First-principles data

We ran ωB97M-V//ωB97X-D3(BJ) on the gas-phase dissociative ionization e⁻ + PbOCl → PbO + Cl⁺ + 2 e⁻ (remark: not checked against measurements; unsure, as CCSD(T) disagrees) and found that its thermochemical threshold E_th(0 K) is 15.04 eV. We ran r2SCAN-D4//ωB97X-D3(BJ) on the gas-phase dissociative ionization e⁻ + GeMe2I → GeMeI + CH3⁺ + 2 e⁻ (remark: not checked against measurements) and found that its thermochemical threshold E_th(0 K) is 11.88 eV.